Relaxed structures from a DFT study of interstitial Li at the Si core of the basal 90° Shockley partial in SiC (P63mc)

They can include metastable forms and reference structures, such as a clean host or a free molecule. Learned potentials proposed many of the starting structures, and made any amorphous part.

The defect in the dipole's cell (C448LiSi448, charge +1), relaxed in r2SCAN:
897
Lattice="19.5527 -20.1928 -1.5565 17.7566 20.1928 1.5522 0 0 12.3107" pbc="T T T"
Si 8.975 -2.386 -0.185
C 8.89 -5.504 -0.063
C 17.581 -17.964 -0.013
Si 19.373 -17.341 -0.009
C 19.455 -15.449 -0.01
Si 15.94 -14.793 -0.011
Si 21.244 -14.824 -0.011
C 15.97 -12.904 -0.011
C 21.283 -12.921 -0.013
Si 14.206 -12.273 -0.011
Si 19.511 -12.288 -0.012
Si 24.852 -12.313 -0.02
C 14.204 -10.401 -0.012
C 19.519 -10.396 -0.011
C 24.864 -10.398 -0.015
Si 12.428 -9.789 -0.014
Si 17.74 -9.765 -0.011
Si 23.079 -9.762 -0.012
Si 28.434 -9.769 -0.016
C 12.411 -7.916 -0.019
C 17.719 -7.873 -0.01
C 23.069 -7.85 -0.01
C 28.443 -7.834 -0.01
Si 8.883 -7.352 -0.035
Si 14.169 -7.282 -0.012
Si 19.486 -7.242 -0.01
Si 24.845 -7.219 -0.009
Si 30.238 -7.22 -0.017
C 14.129 -5.405 -0.009
C 19.433 -5.351 -0.008
C 24.793 -5.303 -0.004
C 30.262 -5.288 -0.022
Si 10.644 -4.887 -0.019
Si 5.411 -4.812 -0.021
Si 15.872 -4.748 -0.007
Si 21.193 -4.706 -0.009
Si 26.544 -4.674 0.031
Si 32.096 -4.691 -0.012
Li 28.435 -3.408 -0.012
C 10.653 -3.056 -0.009
C 5.492 -2.926 -0.019
C 15.772 -2.857 0
C 21.082 -2.811 -0.011
C 32.184 -2.784 -0.015
Si 13.986 -2.254 0.003
Si 3.793 -2.238 0.01
Si 19.259 -2.197 -0.006
Si 24.62 -2.11 0.01
Si 30.438 -2.075 -0.034
C 13.784 -0.366 0.027
C 19.053 -0.312 -0.003
C 36.014 -0.303 -0.005
C 26.563 -2.687 0.088
C 4.056 -0.345 0.071
Si 5.934 0.243 0.122
Si 11.99 0.228 0.07
Si 27.162 0.548 0.376
Si 9.406 0.204 1.201
C 8.073 -3.027 1.362
Si 25.071 0.538 1.407
C 8.968 2.095 1.412
C 20.233 -17.98 1.533
C 22.12 -15.466 1.529
C 16.806 -15.432 1.527
Si 23.92 -14.852 1.521
Si 18.585 -14.808 1.527
C 13.326 -12.881 1.528
C 18.623 -12.912 1.527
C 23.953 -12.939 1.521
Si 16.856 -12.28 1.527
Si 22.177 -12.297 1.526
C 11.549 -10.41 1.526
C 16.859 -10.398 1.527
C 22.189 -10.396 1.527
C 27.54 -10.409 1.522
Si 9.772 -9.806 1.524
Si 15.083 -9.776 1.527
Si 20.406 -9.763 1.528
Si 25.759 -9.76 1.525
C 9.765 -7.942 1.511
C 15.062 -7.893 1.526
C 20.388 -7.863 1.53
C 25.761 -7.832 1.529
Si 11.529 -7.324 1.526
Si 16.822 -7.256 1.529
Si 22.161 -7.229 1.531
Si 27.549 -7.199 1.534
C 6.258 -5.456 1.515
C 11.508 -5.464 1.529
C 16.77 -5.371 1.532
C 22.111 -5.332 1.533
C 27.558 -5.262 1.541
Si 8.03 -4.877 1.457
Si 13.24 -4.787 1.529
Si 18.522 -4.726 1.532
Si 23.874 -4.677 1.542
C 2.892 -2.871 1.541
C 13.167 -2.896 1.541
C 18.41 -2.833 1.534
C 23.773 -2.782 1.536
C 29.452 -2.763 1.54
Si 6.374 -2.358 1.526
Si 11.395 -2.311 1.526
Si 16.606 -2.216 1.541
Si 21.928 -2.173 1.533
Si 33.134 -2.17 1.532
C 21.689 -0.292 1.531
C 33.365 -0.279 1.502
Si 19.887 0.33 1.54
Si 35.169 0.339 1.525
Si 29.932 0.405 1.53
C 14.381 2.178 1.549
C 19.723 2.221 1.542
Si 5.183 2.796 1.544
Si 10.752 2.756 1.515
Si 16.152 2.821 1.545
Si 21.465 2.867 1.54
Si 31.861 2.898 1.545
C 5.249 4.698 1.535
C 10.688 4.66 1.53
C 16.067 4.712 1.542
C 21.395 4.75 1.545
C 31.921 4.781 1.544
Si 7.057 5.306 1.508
Si 12.47 5.314 1.539
Si 17.837 5.355 1.542
Si 28.425 5.462 1.549
C 7.077 7.229 1.526
C 12.444 7.226 1.54
C 17.798 7.25 1.543
C 23.118 7.284 1.548
C 28.426 7.324 1.543
Si 10.656 7.849 1.537
Si 16.014 7.868 1.542
Si 21.341 7.888 1.544
Si 26.65 7.918 1.548
C 10.659 9.771 1.541
C 16.008 9.764 1.543
C 21.329 9.765 1.542
C 26.644 9.777 1.539
Si 14.232 10.399 1.543
Si 19.56 10.396 1.543
Si 24.868 10.384 1.54
C 14.254 12.307 1.546
C 19.574 12.287 1.544
C 24.866 12.251 1.535
Si 16.045 12.928 1.546
Si 21.35 12.899 1.542
C 16.1 14.823 1.549
C 21.391 14.781 1.543
Si 17.898 15.449 1.549
Si 29.423 -4.706 1.589
C 11.155 -0.421 1.592
C 1.347 -0.316 1.551
C 16.39 -0.331 1.558
Si 3.155 0.303 1.567
Si 14.568 0.285 1.583
C 3.354 2.194 1.551
C 30.083 2.291 1.56
C 24.909 2.387 1.552
Si 26.66 2.998 1.605
C 26.664 4.849 1.575
Si 23.145 5.406 1.552
C 18.009 17.346 1.555
Si 16.265 17.996 1.552
Si 27.633 -2.037 1.679
C 28.157 -0.222 1.747
C 6.746 -0.522 1.758
C 8.278 -0.527 2.471
Si 8.809 -2.357 2.905
Si 8.883 -7.339 3.045
C 8.879 -5.479 3.02
Si 10.618 -4.831 3.049
C 24.405 -0.236 3.003
C 30.821 -0.249 3.017
Si 7.942 2.718 2.971
C 7.954 4.642 3.026
C 17.576 -17.964 3.066
Si 19.369 -17.34 3.069
C 19.453 -15.448 3.067
Si 15.95 -14.78 3.067
Si 21.242 -14.823 3.066
C 15.977 -12.897 3.067
C 21.282 -12.921 3.064
Si 14.208 -12.275 3.069
Si 19.51 -12.288 3.066
Si 24.854 -12.314 3.058
C 14.206 -10.404 3.067
C 19.519 -10.396 3.067
C 24.866 -10.399 3.063
Si 12.431 -9.794 3.065
Si 17.74 -9.767 3.067
Si 23.083 -9.759 3.066
Si 28.433 -9.766 3.064
C 12.417 -7.926 3.059
C 17.718 -7.874 3.068
C 23.075 -7.845 3.067
C 28.444 -7.831 3.074
Si 14.172 -7.283 3.063
Si 19.485 -7.243 3.069
Si 24.856 -7.202 3.069
Si 30.242 -7.227 3.082
C 14.132 -5.406 3.064
C 19.431 -5.353 3.071
C 24.831 -5.287 3.068
C 30.282 -5.306 3.11
Si 5.412 -4.818 3.064
Si 15.871 -4.746 3.07
Si 21.191 -4.708 3.072
Si 32.108 -4.699 3.08
Si 26.617 -4.619 3.081
C 5.498 -2.94 3.072
C 10.575 -2.936 3.056
C 15.768 -2.853 3.077
C 21.076 -2.816 3.071
C 32.186 -2.804 3.078
C 26.558 -2.682 3.096
Si 3.788 -2.248 3.08
Si 13.977 -2.248 3.085
Si 19.257 -2.198 3.074
Si 24.665 -2.114 3.051
Si 30.423 -2.107 3.078
C 13.698 -0.366 3.139
C 3.974 -0.349 3.11
C 19.043 -0.315 3.073
C 36.004 -0.302 3.076
Si 5.768 0.24 3.146
Si 0.509 0.322 3.094
Si 17.243 0.312 3.085
Si 22.546 0.363 3.051
Si 32.569 0.364 3.054
C 6.069 2.131 3.067
C 11.662 2.12 3.086
C 17.069 2.205 3.082
C 22.352 2.248 3.082
C 32.711 2.256 3.077
Si 2.49 2.831 3.093
Si 13.452 2.781 3.089
Si 18.822 2.844 3.079
Si 24.067 2.933 3.103
Si 34.488 2.873 3.077
Si 29.278 3.006 3.096
C 13.377 4.681 3.08
C 18.74 4.731 3.081
C 24.03 4.802 3.101
C 29.3 4.854 3.084
Si 9.759 5.277 3.064
Si 15.157 5.334 3.082
Si 20.499 5.375 3.083
Si 25.781 5.448 3.108
Si 31.071 5.439 3.083
C 9.758 7.207 3.074
C 15.123 7.238 3.081
C 20.463 7.263 3.083
C 25.769 7.313 3.091
Si 7.978 7.859 3.069
Si 13.335 7.857 3.081
Si 18.684 7.878 3.082
Si 23.993 7.906 3.086
Si 29.31 7.921 3.083
C 13.334 9.766 3.082
C 18.673 9.765 3.082
C 23.984 9.771 3.08
Si 11.556 10.412 3.081
Si 16.901 10.398 3.082
Si 22.212 10.391 3.081
C 11.572 12.341 3.085
C 16.921 12.297 3.084
C 22.218 12.271 3.08
Si 13.373 12.946 3.084
Si 18.703 12.917 3.084
Si 23.992 12.869 3.073
C 13.416 14.85 3.085
C 18.757 14.807 3.086
Si 20.543 15.428 3.084
Si 15.232 15.466 3.087
C 15.336 17.365 3.09
Si 18.917 17.98 3.095
Si 11.819 0.219 3.187
C 27.526 2.384 3.152
Si 27.877 0.581 3.459
Si 8.34 0.213 4.293
C 8.059 -3.007 4.495
Si 29.974 0.545 4.477
C 8.796 2.082 4.502
C 20.232 -17.978 4.607
Si 22.039 -17.359 4.61
C 22.119 -15.464 4.603
C 16.805 -15.434 4.606
Si 23.919 -14.85 4.596
Si 18.584 -14.809 4.607
C 13.322 -12.889 4.607
C 18.622 -12.913 4.606
C 23.953 -12.938 4.596
Si 16.856 -12.28 4.607
Si 22.177 -12.296 4.602
C 11.549 -10.409 4.603
C 16.859 -10.397 4.607
C 22.19 -10.394 4.604
C 27.539 -10.41 4.599
Si 9.773 -9.807 4.599
Si 15.083 -9.774 4.605
Si 20.407 -9.762 4.605
Si 25.76 -9.757 4.603
C 9.765 -7.944 4.584
C 15.061 -7.891 4.604
C 20.392 -7.86 4.607
C 25.761 -7.829 4.607
Si 11.528 -7.322 4.589
Si 16.821 -7.256 4.606
Si 22.166 -7.224 4.607
Si 27.543 -7.183 4.613
C 6.258 -5.462 4.597
C 11.507 -5.458 4.582
C 16.769 -5.371 4.609
C 22.123 -5.325 4.608
C 27.536 -5.243 4.624
Si 8.022 -4.868 4.556
Si 13.246 -4.798 4.603
Si 18.521 -4.726 4.61
Si 23.897 -4.668 4.609
Si 29.34 -4.606 4.619
C 2.894 -2.865 4.621
C 13.181 -2.918 4.613
C 18.408 -2.834 4.612
C 23.802 -2.766 4.601
C 29.339 -2.632 4.605
Si 11.414 -2.364 4.626
Si 6.378 -2.299 4.608
Si 16.607 -2.217 4.617
Si 21.94 -2.171 4.604
Si 33.135 -2.173 4.611
C 1.362 -0.317 4.641
C 16.403 -0.331 4.623
C 21.689 -0.292 4.58
C 33.363 -0.282 4.608
Si 14.593 0.287 4.64
Si 19.886 0.329 4.602
Si 35.164 0.339 4.618
Si 25.114 0.392 4.602
C 3.369 2.189 4.634
C 14.397 2.18 4.623
C 19.718 2.221 4.617
C 24.957 2.287 4.634
C 30.143 2.393 4.623
Si 10.683 2.683 4.598
Si 5.203 2.782 4.627
Si 16.16 2.824 4.62
Si 21.459 2.867 4.618
Si 31.894 2.94 4.619
C 10.655 4.619 4.609
C 5.256 4.688 4.615
C 16.072 4.714 4.619
C 21.392 4.751 4.621
C 31.941 4.81 4.619
Si 7.064 5.292 4.587
Si 12.452 5.293 4.616
Si 17.84 5.356 4.62
Si 23.139 5.419 4.628
Si 28.425 5.451 4.633
C 7.08 7.222 4.604
C 12.436 7.215 4.617
C 17.8 7.251 4.62
C 23.114 7.291 4.625
C 28.426 7.317 4.624
Si 10.653 7.85 4.614
Si 16.015 7.869 4.62
Si 21.339 7.891 4.622
Si 26.651 7.917 4.627
C 10.659 9.772 4.618
C 16.009 9.764 4.62
C 21.328 9.767 4.62
C 26.644 9.775 4.616
Si 14.233 10.401 4.62
Si 19.559 10.396 4.621
Si 24.869 10.386 4.617
C 14.254 12.31 4.622
C 19.573 12.286 4.622
C 24.867 12.255 4.612
Si 16.046 12.928 4.623
Si 21.349 12.898 4.62
C 16.1 14.824 4.625
C 21.391 14.779 4.621
Si 17.898 15.451 4.626
C 18.008 17.349 4.633
Si 16.262 17.996 4.631
Si 27.376 -2.056 4.687
C 6.595 -0.402 4.687
Si 3.183 0.298 4.667
Si 26.666 2.98 4.679
C 26.661 4.837 4.651
C 11.024 -0.534 4.835
C 26.892 -0.229 4.803
C 9.483 -0.554 5.513
Si 8.975 -2.386 5.97
C 17.58 -17.965 6.142
Si 19.373 -17.341 6.146
C 19.455 -15.449 6.145
Si 15.94 -14.794 6.144
Si 21.244 -14.824 6.144
C 15.97 -12.905 6.144
C 21.283 -12.921 6.142
Si 14.205 -12.273 6.144
Si 19.511 -12.288 6.143
Si 24.853 -12.312 6.135
C 14.204 -10.401 6.143
C 19.52 -10.396 6.144
C 24.865 -10.398 6.141
Si 12.428 -9.789 6.142
Si 17.741 -9.765 6.144
Si 23.082 -9.757 6.143
Si 28.434 -9.766 6.139
C 12.411 -7.916 6.137
C 17.719 -7.873 6.145
C 23.075 -7.844 6.146
C 28.444 -7.832 6.146
Si 8.883 -7.352 6.12
Si 14.169 -7.282 6.143
Si 19.487 -7.241 6.146
Si 24.855 -7.2 6.146
Si 30.238 -7.214 6.137
C 8.89 -5.504 6.092
C 14.128 -5.405 6.146
C 19.434 -5.351 6.147
C 30.266 -5.292 6.132
Si 10.644 -4.887 6.136
Si 5.411 -4.812 6.134
Si 15.871 -4.748 6.149
Si 21.196 -4.706 6.146
Si 32.09 -4.691 6.143
C 10.653 -3.056 6.146
C 5.493 -2.926 6.136
C 21.08 -2.811 6.144
C 32.167 -2.785 6.139
Si 19.259 -2.197 6.149
Si 30.382 -2.106 6.127
C 24.23 -0.259 6.104
C 36.014 -0.303 6.15
C 30.644 -0.216 6.081
Si 22.484 0.353 6.129
Si 32.502 0.374 6.126
C 11.688 2.121 6.141
Si 7.953 2.722 6.09
C 7.958 4.645 6.125
Si 9.759 5.28 6.144
Si 7.978 7.859 6.146
C 24.828 -5.285 6.152
Si 26.615 -4.618 6.186
C 15.772 -2.857 6.156
C 26.561 -2.684 6.249
Si 13.986 -2.254 6.158
Si 3.794 -2.238 6.166
Si 24.633 -2.112 6.167
C 13.783 -0.366 6.182
C 4.057 -0.345 6.226
C 19.052 -0.312 6.152
Si 11.99 0.228 6.226
Si 0.503 0.323 6.167
Si 17.237 0.311 6.165
C 6.1 2.141 6.183
C 17.066 2.204 6.162
C 22.344 2.247 6.152
C 32.7 2.257 6.156
C 27.514 2.357 6.229
Si 13.464 2.793 6.153
Si 18.822 2.842 6.159
Si 24.062 2.938 6.155
Si 34.484 2.869 6.159
Si 29.268 2.951 6.177
C 13.382 4.688 6.155
C 18.74 4.729 6.159
C 24.027 4.804 6.159
C 29.293 4.821 6.17
Si 15.16 5.337 6.156
Si 20.499 5.374 6.161
Si 25.78 5.447 6.182
Si 31.064 5.427 6.16
C 9.759 7.209 6.151
C 15.125 7.239 6.158
C 20.463 7.262 6.161
C 25.769 7.312 6.168
Si 13.336 7.855 6.155
Si 18.684 7.878 6.16
Si 23.993 7.905 6.163
Si 29.31 7.922 6.16
C 13.336 9.762 6.157
C 18.673 9.765 6.16
C 23.984 9.771 6.157
Si 11.559 10.406 6.159
Si 16.901 10.397 6.16
Si 22.212 10.391 6.158
C 11.58 12.324 6.165
C 16.921 12.297 6.161
C 22.218 12.27 6.158
Si 13.376 12.943 6.164
Si 18.704 12.918 6.161
Si 23.992 12.866 6.153
C 13.426 14.845 6.17
C 18.757 14.809 6.163
Si 20.544 15.43 6.163
Si 15.235 15.465 6.167
C 15.339 17.363 6.169
Si 18.919 17.98 6.175
Si 5.934 0.243 6.278
Si 27.166 0.544 6.53
Si 9.406 0.204 7.356
C 8.073 -3.028 7.518
Si 8.03 -4.877 7.612
Si 25.073 0.539 7.559
C 8.968 2.095 7.568
C 20.233 -17.98 7.688
C 22.12 -15.466 7.684
C 16.806 -15.432 7.683
Si 23.92 -14.852 7.676
Si 18.585 -14.808 7.682
C 13.326 -12.882 7.684
C 18.623 -12.912 7.682
C 23.953 -12.939 7.676
Si 16.856 -12.281 7.682
Si 22.178 -12.296 7.68
C 11.549 -10.41 7.682
C 16.859 -10.398 7.682
C 22.19 -10.394 7.682
C 27.54 -10.409 7.677
Si 9.772 -9.806 7.679
Si 15.083 -9.776 7.682
Si 20.406 -9.763 7.683
Si 25.76 -9.757 7.679
C 9.765 -7.942 7.667
C 15.062 -7.893 7.681
C 20.39 -7.862 7.684
C 25.762 -7.832 7.684
Si 11.529 -7.324 7.681
Si 16.822 -7.256 7.684
Si 22.164 -7.227 7.684
Si 27.548 -7.192 7.688
C 6.258 -5.456 7.671
C 11.508 -5.464 7.684
C 16.77 -5.371 7.687
C 22.116 -5.331 7.686
C 27.558 -5.267 7.702
Si 13.24 -4.787 7.684
Si 18.522 -4.726 7.686
Si 23.886 -4.676 7.686
Si 29.386 -4.659 7.673
C 2.892 -2.871 7.696
C 13.167 -2.896 7.696
C 18.409 -2.833 7.689
C 23.766 -2.781 7.687
C 29.456 -2.761 7.69
Si 6.375 -2.358 7.681
Si 11.395 -2.311 7.681
Si 16.606 -2.216 7.696
Si 21.928 -2.173 7.686
Si 33.127 -2.172 7.68
C 11.155 -0.421 7.747
C 1.347 -0.317 7.706
C 16.39 -0.331 7.713
C 21.688 -0.292 7.685
C 33.363 -0.281 7.657
Si 3.155 0.303 7.723
Si 14.568 0.285 7.738
Si 19.887 0.33 7.695
Si 35.167 0.338 7.68
Si 29.928 0.398 7.679
C 3.354 2.194 7.706
C 14.381 2.178 7.705
C 19.722 2.221 7.697
C 30.083 2.289 7.715
C 24.909 2.389 7.708
Si 5.183 2.796 7.699
Si 10.752 2.756 7.67
Si 16.152 2.821 7.701
Si 21.465 2.867 7.695
Si 31.86 2.896 7.7
C 5.249 4.698 7.69
C 10.688 4.659 7.685
C 16.067 4.712 7.697
C 21.395 4.75 7.7
C 26.664 4.85 7.73
C 31.921 4.78 7.699
Si 7.057 5.306 7.663
Si 12.47 5.313 7.694
Si 17.837 5.355 7.698
Si 23.145 5.407 7.706
Si 28.425 5.462 7.704
C 7.077 7.23 7.681
C 12.444 7.225 7.695
C 17.799 7.25 7.698
C 23.118 7.284 7.703
C 28.425 7.324 7.698
Si 10.655 7.849 7.692
Si 16.014 7.868 7.698
Si 21.341 7.888 7.7
Si 26.65 7.918 7.704
C 10.658 9.768 7.696
C 16.009 9.763 7.698
C 21.33 9.765 7.698
C 26.644 9.778 7.694
Si 14.233 10.398 7.698
Si 19.56 10.396 7.698
Si 24.867 10.384 7.695
C 14.257 12.306 7.701
C 19.574 12.287 7.699
C 24.866 12.251 7.69
Si 16.047 12.927 7.701
Si 21.35 12.899 7.697
C 16.103 14.822 7.703
C 21.392 14.781 7.698
Si 17.899 15.449 7.704
C 18.009 17.346 7.71
Si 16.263 17.995 7.707
Si 27.662 -2.088 7.755
Si 26.66 2.998 7.757
C 6.746 -0.522 7.913
C 28.156 -0.238 7.893
C 8.278 -0.527 8.626
Si 8.809 -2.357 9.061
Si 7.942 2.718 9.126
C 17.576 -17.963 9.221
Si 19.37 -17.34 9.224
C 19.453 -15.448 9.222
Si 15.95 -14.78 9.222
Si 21.242 -14.823 9.221
C 15.977 -12.897 9.222
C 21.282 -12.92 9.219
Si 14.208 -12.275 9.224
Si 19.51 -12.288 9.221
Si 24.854 -12.314 9.213
C 14.206 -10.404 9.222
C 19.519 -10.396 9.222
C 24.866 -10.399 9.218
Si 12.431 -9.794 9.22
Si 17.74 -9.767 9.222
Si 23.082 -9.759 9.22
Si 28.433 -9.767 9.218
C 12.417 -7.926 9.215
C 17.718 -7.874 9.223
C 23.075 -7.845 9.223
C 28.444 -7.832 9.227
Si 8.883 -7.339 9.201
Si 14.172 -7.283 9.218
Si 19.485 -7.243 9.223
Si 24.855 -7.203 9.221
Si 30.244 -7.232 9.219
C 8.879 -5.479 9.175
C 14.132 -5.406 9.219
C 19.43 -5.353 9.225
C 24.83 -5.289 9.225
C 30.287 -5.314 9.204
Si 5.412 -4.818 9.22
Si 10.618 -4.831 9.204
Si 15.871 -4.746 9.226
Si 21.191 -4.708 9.223
Si 32.111 -4.7 9.221
Si 26.616 -4.62 9.225
C 5.498 -2.94 9.228
C 10.575 -2.936 9.211
C 15.768 -2.853 9.233
C 21.075 -2.816 9.225
C 32.19 -2.805 9.233
C 26.554 -2.684 9.216
Si 3.788 -2.248 9.235
Si 13.977 -2.248 9.24
Si 19.256 -2.198 9.229
Si 24.661 -2.114 9.191
Si 30.426 -2.11 9.217
C 19.043 -0.315 9.228
C 36.004 -0.302 9.23
C 24.402 -0.234 9.156
C 30.821 -0.25 9.172
Si 0.509 0.322 9.248
Si 17.243 0.312 9.241
Si 22.544 0.364 9.203
Si 32.568 0.364 9.207
C 6.069 2.131 9.222
C 11.662 2.12 9.241
C 17.069 2.205 9.237
C 22.351 2.248 9.236
C 32.711 2.255 9.233
Si 2.49 2.831 9.248
Si 13.452 2.781 9.245
Si 18.822 2.844 9.234
Si 34.488 2.872 9.232
Si 29.278 3.005 9.248
C 7.954 4.642 9.181
C 13.377 4.681 9.235
C 18.74 4.731 9.236
C 29.3 4.853 9.239
Si 9.759 5.277 9.22
Si 15.157 5.334 9.237
Si 20.499 5.375 9.238
Si 31.071 5.439 9.237
C 9.758 7.207 9.23
C 15.123 7.237 9.237
C 20.463 7.263 9.238
C 25.769 7.313 9.247
Si 7.978 7.859 9.224
Si 13.335 7.856 9.236
Si 18.684 7.878 9.237
Si 23.993 7.906 9.241
Si 29.31 7.921 9.238
C 13.335 9.764 9.237
C 18.674 9.765 9.237
C 23.984 9.771 9.235
Si 11.557 10.409 9.233
Si 16.901 10.397 9.237
Si 22.212 10.391 9.236
C 11.575 12.334 9.233
C 16.922 12.296 9.239
C 22.218 12.271 9.235
Si 13.374 12.945 9.236
Si 18.704 12.917 9.239
Si 23.992 12.869 9.229
C 13.421 14.848 9.235
C 18.757 14.807 9.242
Si 20.543 15.427 9.24
Si 15.233 15.466 9.24
C 15.333 17.365 9.243
Si 18.917 17.98 9.249
C 13.698 -0.366 9.295
C 3.974 -0.349 9.265
Si 5.768 0.24 9.301
Si 11.819 0.219 9.342
C 27.526 2.383 9.304
Si 24.065 2.935 9.255
C 24.029 4.803 9.256
Si 25.781 5.448 9.263
Si 27.876 0.577 9.594
Si 8.34 0.213 10.448
Si 29.971 0.547 10.625
C 9.765 -7.944 10.739
Si 11.528 -7.322 10.745
C 11.507 -5.458 10.737
Si 8.022 -4.868 10.711
Si 29.388 -4.672 10.693
C 8.059 -3.007 10.651
C 21.689 -0.292 10.735
C 8.796 2.082 10.658
Si 7.064 5.292 10.742
C 20.232 -17.978 10.762
Si 22.039 -17.359 10.766
C 22.119 -15.464 10.758
C 16.805 -15.433 10.761
Si 23.919 -14.85 10.751
Si 18.585 -14.809 10.762
C 13.322 -12.889 10.763
C 18.623 -12.913 10.761
C 23.953 -12.938 10.752
Si 16.856 -12.28 10.762
Si 22.177 -12.297 10.757
C 11.549 -10.41 10.759
C 16.859 -10.397 10.762
C 22.189 -10.396 10.759
C 27.539 -10.411 10.754
Si 9.773 -9.807 10.754
Si 15.083 -9.774 10.76
Si 20.406 -9.763 10.76
Si 25.759 -9.76 10.757
C 15.061 -7.891 10.759
C 20.39 -7.861 10.762
C 25.76 -7.83 10.762
Si 16.821 -7.256 10.761
Si 22.163 -7.227 10.761
Si 27.545 -7.192 10.767
C 6.258 -5.462 10.752
C 16.769 -5.371 10.764
C 22.117 -5.327 10.762
C 27.54 -5.238 10.783
Si 13.247 -4.798 10.759
Si 18.521 -4.726 10.765
Si 23.885 -4.671 10.752
C 2.894 -2.865 10.776
C 13.181 -2.918 10.768
C 18.408 -2.834 10.768
C 23.804 -2.767 10.752
C 29.361 -2.642 10.752
Si 11.414 -2.364 10.781
Si 6.378 -2.299 10.764
Si 16.607 -2.217 10.772
Si 21.938 -2.17 10.757
Si 33.145 -2.171 10.759
Si 27.312 -2.013 10.781
C 6.595 -0.402 10.843
C 1.362 -0.317 10.796
C 16.403 -0.331 10.779
C 33.365 -0.281 10.762
Si 3.183 0.298 10.822
Si 14.593 0.287 10.795
Si 19.885 0.329 10.757
Si 35.166 0.34 10.772
Si 25.101 0.401 10.752
C 3.369 2.189 10.79
C 14.397 2.18 10.778
C 19.718 2.221 10.772
C 24.954 2.291 10.788
C 30.141 2.393 10.777
Si 10.683 2.683 10.754
Si 5.203 2.782 10.783
Si 16.16 2.824 10.776
Si 21.458 2.867 10.773
Si 31.894 2.94 10.773
Si 26.666 2.978 10.832
C 10.655 4.619 10.765
C 5.256 4.688 10.77
C 16.072 4.714 10.775
C 21.392 4.752 10.777
C 26.661 4.835 10.806
C 31.941 4.81 10.775
Si 12.452 5.293 10.771
Si 17.84 5.356 10.775
Si 23.138 5.419 10.783
Si 28.425 5.451 10.787
C 7.08 7.222 10.759
C 12.436 7.215 10.773
C 17.8 7.251 10.776
C 23.114 7.292 10.78
C 28.425 7.317 10.779
Si 10.653 7.85 10.769
Si 16.015 7.869 10.775
Si 21.339 7.891 10.777
Si 26.651 7.917 10.782
C 10.659 9.771 10.772
C 16.009 9.764 10.776
C 21.328 9.767 10.775
C 26.644 9.775 10.772
Si 14.233 10.401 10.775
Si 19.559 10.396 10.776
Si 24.869 10.386 10.773
C 14.254 12.31 10.777
C 19.573 12.286 10.777
C 24.867 12.255 10.767
Si 16.046 12.928 10.778
Si 21.349 12.898 10.775
C 16.1 14.824 10.78
C 21.391 14.779 10.777
Si 17.898 15.451 10.781
C 18.009 17.349 10.787
Si 16.262 17.996 10.783
C 11.024 -0.534 10.991
C 26.881 -0.21 10.951
C 9.483 -0.554 11.668
C 30.65 -0.203 12.237
Si 7.953 2.722 12.245
C 24.23 -0.259 12.259
Si 0.504 0.324 12.323
Si 17.237 0.311 12.321
Si 22.481 0.354 12.285
Si 32.511 0.381 12.281
C 6.1 2.141 12.338
C 11.688 2.121 12.297
C 17.066 2.204 12.318
C 22.344 2.247 12.308
C 32.701 2.26 12.311
Si 13.464 2.793 12.308
Si 18.822 2.842 12.314
Si 24.061 2.939 12.312
Si 34.486 2.871 12.314
Si 29.268 2.951 12.332
C 7.958 4.645 12.28
C 13.382 4.688 12.31
C 18.74 4.729 12.315
C 24.027 4.805 12.315
C 29.293 4.821 12.325
Si 9.759 5.28 12.299
Si 15.16 5.337 12.312
Si 20.499 5.374 12.316
Si 25.781 5.446 12.337
Si 31.064 5.428 12.316
C 9.759 7.21 12.307
C 15.124 7.239 12.313
C 20.463 7.262 12.316
C 25.769 7.311 12.323
Si 7.978 7.859 12.301
Si 13.336 7.856 12.31
Si 18.683 7.878 12.315
Si 23.993 7.905 12.319
Si 29.31 7.922 12.315
C 13.336 9.763 12.313
C 18.673 9.765 12.315
C 23.984 9.771 12.313
Si 11.559 10.407 12.313
Si 16.901 10.398 12.315
Si 22.212 10.391 12.314
C 11.577 12.329 12.316
C 16.921 12.297 12.317
C 22.218 12.27 12.313
Si 13.375 12.943 12.318
Si 18.703 12.918 12.317
Si 23.992 12.866 12.308
C 13.422 14.846 12.321
C 18.756 14.809 12.319
Si 20.543 15.43 12.318
Si 15.235 15.465 12.32
C 15.343 17.363 12.323
Si 18.918 17.98 12.33
C 27.513 2.356 12.384
